Simulation summary

| Crystal | System | Functional | Remark | Result |
|---|---|---|---|---|
| C54-TiSi2(111), Si-terminated: cyclo[CH(SiCl2)CHCHCHCH]* → cyclo[CH(SiCl)CHCHCHCH]* + Cl* | - | rev-vdW-DF2 | not checked against measurements | reaction energy (each species adsorbed separately) 0.10 eV |
| c-[C(CC)CCC(CH3)(O)CHCH]* → CH3C(O)CHCHC(CC)CC* on Ru(10-11) | - | optB88-vdW//rev-vdW-DF2 | not checked against measurements | reaction energy (each species adsorbed separately) -0.19 eV |
| dissociation of adsorbed AlHF into adsorbed AlH and F on Ir(111) | - | rev-vdW-DF2 | this method puts whole depositions too far uphill; a bond is so stretched that an adsorbate may be little more than its pieces | reaction energy (each species adsorbed separately) 2.45 eV |
| dissociation of adsorbed CH2N into CH2* and N* on Si-terminated t-MoSi2(112) (tetragonal) | - | RPBE//rev-vdW-DF2 | not checked against measurements; the surface itself rearranges | reaction energy (each species adsorbed separately) -0.47 eV |
| bare Mo(110) | reaction AlMe2(OiPr) → C5H12AlO* + H* (by C-H scission; AlMe2(OiPr) = isopropoxodimethylaluminium), 1.12 nm² cell | optB88-vdW//r2SCAN+rVV10 | not checked against measurements; other bonds change too | reaction energy (from the separated reactants to the adsorbed products) -3.31 eV |
| cyclo[CH2CH2CH2CH2CH2]* → cyclo[CH2CH2CH2CH2CH]* + H* on Al/Sc-terminated Al3Sc(111) | - | optB88-vdW//rev-vdW-DF2 | not checked against measurements | reaction energy (each species adsorbed separately) 0.13 eV |
| reaction of Co(tmeda)Cl2* with AlH2* to form Co(tmeda)Cl* and AlH2Cl* on Al/Co-terminated CoAl(110) | tmeda: tetramethylethylenediamine | rev-vdW-DF2 | this method puts whole depositions too far uphill | reaction energy (each species adsorbed separately) -1.46 eV |
| dimerized Si0.5Ge0.5(100)-(2×1) with all dimer atoms singly capped by chlorine | etch step (*Si)GeCl3 → *SiCl + GeCl2(g) (GeCl2 leaving; once the site has reacted with 2 HCl), site: Ge, initial bonds (Å): Cl 2.15, Cl 2.16, Cl 2.16, Si 2.45, bonds broken: 2.16 and 2.45 Å, cell area: 1.22 nm² | HSE06-D3(BJ)//r2SCAN+rVV10 | r2SCAN+rVV10 missed its lab check on desorption; includes the strain of a crowded layer; may include the relief of strain in an etched pit; one random arrangement of the alloy | reaction energy (to the separated products) 0.33 eV; desorption energy of the gaseous product 0.49 eV |
| the reaction CH3CH(CH3)O* → CH3C(CH3)O* + H* on Ni(111) | - | rev-vdW-DF2 | not checked against measurements | reaction energy (each species adsorbed separately) 0.26 eV |
| reaction Mo(CH3NCH2)* → Mo* + CH3NCH2* on Mo/N-terminated β-Mo2N(001) | - | RPBE//rev-vdW-DF2 | this method puts whole depositions too far uphill | reaction energy (each species adsorbed separately) 0.14 eV |
| reaction HiPr-amd* → iPr-amd* + H* on Al-terminated θ-CuAl2(001) | HiPr-amd: N,N'-diisopropylacetamidine, iPr-amd: N,N'-diisopropylacetamidinate | rev-vdW-DF2 | not checked against measurements | reaction energy (each species adsorbed separately) -0.16 eV |
| formation of WO* and N(CH3)2* from WO(N(CH3)2)* on the (110)-oriented W surface | - | rev-vdW-DF2 | this method puts whole depositions too far uphill | reaction energy (each species adsorbed separately) 0.81 eV |
| otherwise H-terminated 4H-SiC(000-1) with bilayer steps | reaction Si2H6(g) → SiH3* + SiH3* (dissociative adsorption) at two neighbouring atoms of a step's edge (bare Si and bare Si), cell cross-section 2.62 nm² parallel to the surface | HSE06-D3(BJ)//r2SCAN+rVV10 | not checked against measurements; a structure isn't fully relaxed; its electronic state is in doubt | reaction energy (from the separated reactants to the product) -3.16 eV |
| clean (110)-oriented InP surface | reaction N (adatom) + P (top layer) → N (top layer) + P (adatom) (an adatom's exchange into the top layer), cell cross-section 1.47 nm² parallel to the surface | HSE06-D3(BJ)//r2SCAN+rVV10 | not checked against measurements | reaction energy 0.45 eV |
| amorphous SiBCN with 8% H (modelled as Si28B24N54C8H10) | reaction B-C + H2O → B-OH + H-C of one molecule with one B-C bond, at one 1.59 Å bond picked for a low transition state, with the attacked B bonded to 2 N and 1 C, and the leaving C to 3 B and 1 Si at angles of 99°, 116° and 126° to the bond | rev-vdW-DF2 on r2SCAN+rVV10 geometries | the same calculation in r2SCAN+rVV10 missed its lab check on reaction energies; the glass is a bond-switching model; this glass's gap and easiest reactions may be those of defects | reaction energy (from the free gas and the empty glass, negative if favourable) -1.61 eV |
| hydroxylated monoclinic HfO2(-111) surface with terminal and bridging OH densities of 2.3 and 2.3 nm⁻², respectively | reaction O-H* + SiMe3(NMe2) → O-SiMe3* + HNMe2 (first ligand exchange), cell cross-section 1.31 nm² parallel to the surface | r2SCAN+rVV10 | not checked against measurements; other bonds change too | reaction energy (from the separated reactants to the separated products) -1.10 eV; reaction energy (from the separated reactants to the adsorbed products, before desorption) -1.51 eV; desorption energy of the gaseous product 0.41 eV |
| a-Al2O3 with a surface OH coverage of 7.2 per nm² | reaction O-H* + MoO2Cl2 → O-MoO2Cl* + HCl at a full inhibitor layer of CF3C2H4SH (bound by CF3C2H4SH + OH* → C3H4SF3* + H2O; 2.7 per nm²), cell footprint 1.11 nm² | HSE06-D3(BJ)//r2SCAN+rVV10 | not checked against measurements; one patch of a glass that a learned potential made; the separated products may be too high; the slab has a lower form | reaction energy (from the separated reactants to the separated products) -0.63 eV |
| the reaction CH3CH(CH3)NCHCHNC(CH3)CH3* → CH3CH(CH3)NCHCHNC(CH2)CH3* + H* on Ni/Si-terminated NiSi(111) | - | r2SCAN+rVV10//rev-vdW-DF2 | not checked against measurements; the surface itself rearranges | reaction energy (each species adsorbed separately) -0.91 eV |
| amorphous MoO3 with 4.1 OH per nm² (a model of molybdenum's native oxide) | reaction O-[C3H9Si]* + Hf(NMe2)4 → O-Hf(NMe2)3* + [C3H9Si]NMe2 (Hf(NMe2)4 = tetrakis(dimethylamido)hafnium) at a full inhibitor layer of (dimethylamino)trimethylsilane (bound by SiMe3(NMe2) + H* → SiC3H9* + C2H7N; 2.7 per nm²), less one molecule per cell,, 1.46 nm² cell | rev-vdW-DF2//r2SCAN+rVV10 | not checked against measurements; may be too low, as electrons probably enter the slab's coarsely sampled conduction band; one patch of a glass that a learned potential made | reaction energy (from the separated reactants to the adsorbed products) -0.20 eV |
| a-LaAlO3 | reaction La-O + NH3 → La-NH2 + H-O of one molecule with one La-O bond, one representative site: d(La–O) = 2.45 Å, attacked La neighbors 6 O, leaving O neighbors 1 Al + 3 La, ∠La–O–X = 99°, 112°, 121° from this bond | r2SCAN+rVV10 | this method missed its lab check on reaction energies; a learned potential made the glass; other bonds change too; the search is unsure in glasses with a metal; the attacked bond doesn't fully break | reaction energy (from the free gas and the empty glass, negative if favourable) 1.65 eV |
| otherwise bare GaN(10-10) | reaction H* + H* → H2(g) (recombinative desorption) at two top atoms that surface each other across a trough (Ga-H and N-H), cell cross-section 1.32 nm² parallel to the surface | HSE06-D3(BJ)//r2SCAN+rVV10 | not checked against measurements | reaction energy (to the separated products) 1.52 eV; reaction energy (to the adsorbed products, before desorption) 1.34 eV; desorption energy of the gaseous product 0.19 eV |
| a-SiO2 with a surface OH coverage of 4.1 per nm² | reaction OH* + ethanedithiol → C2H5S2* + H2O (ethanedithiol = 1,2-ethanedithiol), cell footprint 1.45 nm² | HSE06-D3(BJ)//r2SCAN+rVV10 | not checked against measurements; one patch of a glass that a learned potential made; the slab has a lower form | reaction energy (from the separated reactants to the adsorbed products) -0.37 eV; reaction energy (from the separated reactants to the separated products) 0.29 eV; reaction energy (from the separated reactants to the separated products, with the surface annealed) 0.09 eV; desorption energy of the gaseous product 0.65 eV |
| surface reaction HCOO_ads → CO2_ads + H_ads on Rh(111) with 6.0 × 10¹⁴ cm⁻² of preadsorbed CO | 1.01 nm² of surface per periodic cell | r2SCAN+rVV10//rev-vdW-DF2 | not checked against measurements; the slab's lower magnetic state isn't used | reaction energy (each species adsorbed separately) 0.12 eV |
| hydroxylated tetragonal SrTiO3(001), SrO-ended, with 3.3 OH that bridge two Sr and 3.3 lattice OH per nm² | etch step HF(g) → F (on 2 Sr) + H (on 1 OH) (HF splitting its H-F bond, starting over Sr and O), simulation cell with a 1.21 nm² cross-section parallel to the surface | ωB97M-V//r2SCAN+rVV10 | not checked against measurements; the surface is metastable, as it has a lower form | reaction energy (from the separated reactants to the product) -1.36 eV; energy of the same dissociation (from the separated reactants to its lowest product found, which may be bonded otherwise than in the equation) -1.84 eV |